DFT results

1. non-crystalline In–Ga–Zn oxide with [In]:[Ga]:[Zn] = 1:3:2, Zn atom (bonded to 5 O at 2.03 to 2.19 Å), melt-quench model no. 8, without defects: DFT (r2SCAN) (remark: such values missed their lab check; a learned potential made the glass) ⁶⁷Zn quadrupole coupling constant (C_Q) 28.1 MHz, quadrupolar asymmetry parameter η<sub>Q</sub> 0.30
2. indium zinc oxide (amorphous, 1 In per 2 Zn), Zn atom (bonded to 4 O; 2.49 Å from the defect) at an O vacancy (charge +2; the missing O was bonded to 4 Zn; nearest metals Zn at 2.0 Å, Zn at 2.1 Å, Zn at 2.3 Å, Zn at 2.5 Å and Zn at 3.5 Å): LAK on r²SCAN geometries (remark: such values missed their lab check; a learned potential made the glass; includes a lasting rearrangement of the glass; the sign means little, as η is near 1) ⁶⁷Zn quadrupole coupling constant (C_Q) -21.4 MHz
3. gallium zinc oxide (amorphous, 1 Ga per 1 Zn), Zn atom (bonded to 5 O at 1.95 to 2.22 Å), melt-quench model no. 3, without defects: DFT (r2SCAN) (remark: such values missed their lab check; a learned potential made the glass) ⁶⁷Zn quadrupole coupling constant (C_Q) -14.6 MHz, quadrupolar asymmetry parameter η<sub>Q</sub> 0.34
4. indium zinc oxide (amorphous, 1 In per 5 Zn), Zn atom (bonded to 4 O; 3.38 Å from the defect) at interstitial H (charge -1; as a hydroxyl; nearest metals Zn at 2.0 Å, Zn at 2.3 Å, Zn at 2.5 Å, Zn at 2.5 Å and Zn at 2.8 Å): HSE06 on r²SCAN geometries (remark: such values missed their lab check; a learned potential made the glass; it may ionize in a larger cell; metals trap two of the electrons, and in HSE06 such forms are almost never as stable as charge +1) ⁶⁷Zn quadrupole coupling constant (C_Q) 24.7 MHz
5. amorphous Ga-Zn oxide (Ga:Zn = 1:2), Zn atom (bonded to 5 O; 3.76 Å from the defect) at an O vacancy with one H 2.6 Å away (charge -1; as H on metal; the missing O was bonded to 4 Zn; the metals nearest to the vacant site are Zn at 1.5 Å, Zn at 1.6 Å, Zn at 1.8 Å, Zn at 2.1 Å and Zn at 3.5 Å): DFT (r2SCAN) (remark: such values missed their lab check; a learned potential made the glass; metals trap two of the electrons, and in HSE06 such forms are almost never as stable as charge +1) ⁶⁷Zn quadrupole coupling constant (C_Q) 17.5 MHz, quadrupolar asymmetry parameter η<sub>Q</sub> 0.11
6. indium zinc oxide (amorphous, 1 In per 1 Zn), Zn atom (bonded to 4 O; 3.74 Å from the defect) at an O vacancy with one H 2.3 Å away (charge -1; as H on metal; the missing O was bonded to 1 In and 3 Zn; the metals nearest to the vacant site are In at 1.9 Å, Zn at 2.0 Å, Zn at 2.2 Å, Zn at 2.2 Å and In at 3.0 Å): HSE06 on r²SCAN geometries (remark: such values missed their lab check; a learned potential made the glass; it may ionize in a larger cell; metals trap two of the electrons, and in HSE06 such forms are almost never as stable as charge +1) ⁶⁷Zn quadrupole coupling constant (C_Q) -23.3 MHz
7. gallium zinc oxide (amorphous, 1 Ga per 5 Zn), Zn atom (bonded to 4 O; 2.33 Å from the defect) at interstitial H (charge -1; as a hydroxyl; nearest metals Zn at 2.3 Å, Zn at 2.4 Å, Zn at 2.5 Å, Ga at 2.5 Å and Zn at 2.7 Å): DFT (r2SCAN) (remark: such values missed their lab check; a learned potential made the glass; metals trap two of the electrons, and in HSE06 such forms are almost never as stable as charge +1; includes a lasting rearrangement of the glass) ⁶⁷Zn quadrupole coupling constant (C_Q) 15.4 MHz, quadrupolar asymmetry parameter η<sub>Q</sub> 0.47
8. amorphous In-Ga-Zn oxide (In:Ga:Zn = 2:1:2), Zn atom (bonded to 4 O; 3.78 Å from the defect) at interstitial H (charge -1; as a hydroxyl; nearest metals Zn at 2.4 Å, In at 2.5 Å, Zn at 2.6 Å, Zn at 3.0 Å and In at 3.0 Å): HSE06 on r²SCAN geometries (remark: such values missed their lab check; a learned potential made the glass; it may ionize in a larger cell; metals trap two of the electrons, and in HSE06 such forms are almost never as stable as charge +1; includes a lasting rearrangement of the glass) ⁶⁷Zn quadrupole coupling constant (C_Q) -20.9 MHz
9. InGaZnO<sub>4</sub> (amorphous), Zn atom (bonded to 4 O; 3.96 Å from the defect) at an O vacancy with one H 2.2 Å away (charge -1; as H on metal; the missing O was bonded to 1 Ga and 2 Zn; the metals nearest to the vacant site are Zn at 1.6 Å, Ga at 1.7 Å, Zn at 1.7 Å, Zn at 2.7 Å and Zn at 3.3 Å): HSE06 on r²SCAN geometries (remark: such values missed their lab check; a learned potential made the glass; it may ionize in a larger cell; metals trap two of the electrons, and in HSE06 such forms are almost never as stable as charge +1) ⁶⁷Zn quadrupole coupling constant (C_Q) 29.5 MHz
10. amorphous In-Zn oxide (In:Zn = 2:1), Zn atom (bonded to 5 O; 2.83 Å from the defect) at interstitial H (charge +1; as a hydroxyl; nearest metals Zn at 2.4 Å, In at 2.5 Å, In at 2.6 Å, In at 2.7 Å and Zn at 2.8 Å): HSE06 on r²SCAN geometries (remark: such values missed their lab check; a learned potential made the glass) ⁶⁷Zn quadrupole coupling constant (C_Q) -11.6 MHz
11. non-crystalline In–Ga–Zn oxide with [In]:[Ga]:[Zn] = 5:1:6, Zn atom (bonded to 4 O; to 5 O without the defect; 2.53 Å from the defect) at an O vacancy (charge +2; the missing O was bonded to 4 Zn; nearest metals Zn at 2.5 Å, Zn at 2.6 Å, Zn at 2.6 Å, Zn at 2.9 Å and Zn at 3.0 Å): LAK on r²SCAN geometries (remark: such values missed their lab check; a learned potential made the glass) ⁶⁷Zn quadrupole coupling constant (C_Q) 44.5 MHz
12. non-crystalline In–Ga–Zn oxide with [In]:[Ga]:[Zn] = 1:3:6, Zn atom (bonded to 4 O; 3.44 Å from the defect) at an O vacancy holding one H (charge +1; as H on metal; the missing O was bonded to 1 Ga and 3 Zn; nearest metals Ga at 1.7 Å, Zn at 2.0 Å, Zn at 2.1 Å, Zn at 2.6 Å and Zn at 3.4 Å): DFT (r2SCAN) (remark: such values missed their lab check; a learned potential made the glass) ⁶⁷Zn quadrupole coupling constant (C_Q) 17.5 MHz, quadrupolar asymmetry parameter η<sub>Q</sub> 0.84